Calculated properties

ZrO2 in the polar orthorhombic Pca2_1 phase, stress-free, uniform polarization reversal with oxygen crossing the cation planes, through Pbcm by r²SCAN+rVV10 (remark: not checked against measurements) -> switching barrier 129.1 meV per formula unit, spontaneous polarization (half the charge switched along c) 66.5 μC/cm²
near-interface N dangling bond back-bonded to two Si for Si3N4 on Si(001), 0.1 Å into the amorphous Si3N4 from interface 1, total charge 0, reaction: N-H → bare N + H in a nearby bond by DFT-r2SCAN (remark: one path at one site in one model; not checked against measurements) -> forward barrier 2.32 eV, reverse barrier 0.74 eV, reaction energy (final less initial state) 1.58 eV
isolated neutral He–Ir atom pair, lowest-energy state found, with respect to the isolated atoms by scalar-relativistic Hartree-Fock (remark: not checked against measurements) -> interaction energy (0.1 Å apart) 9431.2 eV, interaction energy (0.125 Å apart) 6433.7 eV, interaction energy (0.15 Å apart) 4584.0 eV, interaction energy (0.2 Å apart) 2534.5 eV, interaction energy (0.25 Å apart) 1543.2 eV, interaction energy (0.3 Å apart) 1012.5 eV
elemental silicon (Si), substitutional S atom (S_Si), net magnetization 1 μB (q = +1), 0 μB (q = 0) by HISS (remark: such values missed their lab check) -> relaxation energy (charge +1, from the geometry of charge 0) 0.02 eV, Huang Rhys factor (charge +1, from the geometry of charge 0) 0.52, effective phonon energy (charge +1, along the +1/0 configuration coordinate) 38 meV, relaxation energy (charge 0, from the geometry of charge +1) 0.02 eV, Huang Rhys factor (charge 0, from the geometry of charge +1) 0.51, effective phonon energy (charge 0, along the +1/0 configuration coordinate) 37 meV
β-Si3N4(0001) with 6.0 NH2 and 6.0 NH per nm², reaction N-H* + SiMe3Cl → N-SiMe2Cl* + CH4 (first ligand exchange), 1.50 nm² cell by transition-state theory on ωB97M-V//r²SCAN+rVV10 with a CCSD(T) cluster correction (remark: r2SCAN+rVV10 missed its lab check on barriers; a higher saddle may lie on the way) -> log10 of the rate of crossing the barrier in s⁻¹ (from the gas at 1 Torr, per free site, 100 °C) -26.0, log10 of the rate of crossing the barrier in s⁻¹ (from the gas at 1 Torr, per free site, 200 °C) -20.6, log10 of the rate of crossing the barrier in s⁻¹ (from the gas at 1 Torr, per free site, 300 °C) -17.1, log10 of the rate of crossing the barrier in s⁻¹ (from the gas at 1 Torr, per free site, 400 °C) -14.6, log10 of the rate constant of crossing the barrier in s⁻¹ (from the adsorbed state, 100 °C) -20.0, log10 of the rate constant of crossing the barrier in s⁻¹ (from the adsorbed state, 200 °C) -13.5
adsorbed CH3I on the Si-terminated (011) facet of IrSi (axes chosen so that b < a < c) by detailed balance with unit sticking on rev-vdW-DF2 (remark: this method missed its lab check on binding energies) -> log10 of the desorption rate constant in s⁻¹ (200 °C) 8.9, log10 of the desorption rate constant in s⁻¹ (300 °C) 9.9, log10 of the desorption rate constant in s⁻¹ (400 °C) 10.6
isolated neutral Ge–Nb atom pair, lowest-energy state found, with respect to the isolated atoms by scalar-relativistic LDA (remark: not checked against measurements) -> interaction energy (0.7 Å apart) 609.8 eV, interaction energy (0.8 Å apart) 364.8 eV, interaction energy (0.9 Å apart) 228.7 eV, interaction energy (1 Å apart) 146.4 eV, interaction energy (1.1 Å apart) 94.09 eV, interaction energy (1.2 Å apart) 60.02 eV
gas-phase dissociation GaHMe2⁺ → GaHMe⁺ + CH3 by ωB97M-V//ωB97X-D3(BJ) (remark: not checked against measurements) -> dissociation energy at 0 K 0.70 eV
gaseous LaCp2(iBu) by PBE0-D3(BJ) -> dipole moment 2.55 D, HOMO energy -5.48 eV, calculated HOMO-LUMO gap 4.28 eV, zero-point energy 750.1 kJ/mol, standard entropy at 298 K 556 J/(mol K), harmonic wavenumber of the strongest infrared band 784 cm-1
gaseous AlF(OH), name: fluoro(hydroxo)aluminium by ωB97X-D3(BJ) -> harmonic wavenumber (mode 1 of 6 in ascending order) 234 cm-1, harmonic wavenumber (mode 2 of 6 in ascending order) 329 cm-1, harmonic wavenumber (mode 3 of 6 in ascending order) 602 cm-1, harmonic wavenumber (mode 4 of 6 in ascending order) 756 cm-1, harmonic wavenumber (mode 5 of 6 in ascending order) 904 cm-1, harmonic wavenumber (mode 6 of 6 in ascending order) 3957 cm-1
silicon at a Σ7 (321)[-111] symmetrical tilt grain boundary in body-centered cubic molybdenum, substituted for Mo, areal solute concentration 1.08 atoms/nm² by DFT-r2SCAN -> shortest Si-Mo distance 2.50 Å, Bader charge of the Si solute -0.61 e, expansion normal to the boundary, relative to the clean one -0.06 Å
gaseous Al(EtCp)Me2, name: (ethylcyclopentadienyl)dimethylaluminium by ωB97M-V//ωB97X-D3(BJ) (remark: the ion is at best metastable) -> Al 3p share of the extra electron's orbital in the rearranged anion 53 %, Al 3s share of the extra electron's orbital in the rearranged anion 17 %, C 2p share of the extra electron's orbital in the rearranged anion 11 %, H 1s share of the extra electron's orbital in the rearranged anion 6 %, share of the extra electron's orbital in the rearranged anion that lies outside the free atoms' occupied shells 10 %, root-mean-square radius of the extra electron's orbital in the rearranged anion 2.5 Å